First-principles data

[r2SCAN + SOC] ordered Hg0.8Cd0.2S (#156), p-type carriers (remark: The undoped crystal's own electrons and holes change the coefficient by 10 μV/K or more up to 10¹⁹ per cm³ at 300 K, up to 10²⁰ at 600 K and up to 10²⁰ at 900 K, and the second set's often at heavier doping and lower temperature too. Those values, of which some even have their sign reversed, hang on the gap, and on giving electrons and holes the same relaxation time. r2SCAN usually makes a gap too narrow): peak relaxation-time-normalized power factor at room temperature with S at least 100 μV K⁻¹ in absolute value = 3.6 ×10¹⁰ W/(m K² s), peak relaxation-time-normalized power factor at 600 K with S at least 100 μV K⁻¹ in absolute value = 15 ×10¹⁰ W/(m K² s)
[HSE06 + SOC] bismuth metasilicate (#15), electrons as charge carriers: maximum power factor divided by relaxation time at 600 K = 10 ×10¹⁰ W/(m K² s), maximum power factor divided by relaxation time at 900 K = 11 ×10¹⁰ W/(m K² s)
[HSE06 + SOC] 51R-SiC (R3m), electrons: maximum power factor divided by relaxation time at room temperature = 7.9 ×10¹⁰ W/(m K² s), maximum power factor divided by relaxation time at 600 K = 28 ×10¹⁰ W/(m K² s), maximum power factor divided by relaxation time at 900 K = 55 ×10¹⁰ W/(m K² s)
[HSE06 + SOC] lithium yttrium double tungstate (#13), p-type carriers: maximum power factor divided by relaxation time at room temperature = 8.7 ×10¹⁰ W/(m K² s), maximum power factor divided by relaxation time at 600 K = 16 ×10¹⁰ W/(m K² s), maximum power factor divided by relaxation time at 900 K = 18 ×10¹⁰ W/(m K² s)
[HSE06 + SOC] Sb2Se3 (C2/m), holes: maximum power factor divided by relaxation time at room temperature = 14 ×10¹⁰ W/(m K² s)
[HSE06 + SOC] Sr2HfSnO6 (P21/c), holes: maximum power factor divided by relaxation time at room temperature = 25 ×10¹⁰ W/(m K² s), maximum power factor divided by relaxation time at 600 K = 38 ×10¹⁰ W/(m K² s), maximum power factor divided by relaxation time at 900 K = 43 ×10¹⁰ W/(m K² s)
[HSE06 + SOC] β-Li2TiO3 (C2/c), electrons: maximum power factor divided by relaxation time at 600 K = 27 ×10¹⁰ W/(m K² s)
[r2SCAN + SOC] K6Si2O7 (P21/c), holes (remark: The holes are so heavy that they may hop rather than move in bands, which the calculation assumes): maximum power factor divided by relaxation time at room temperature = 6.1 ×10¹⁰ W/(m K² s), maximum power factor divided by relaxation time at 600 K = 5.0 ×10¹⁰ W/(m K² s), maximum power factor divided by relaxation time at 900 K = 4.0 ×10¹⁰ W/(m K² s)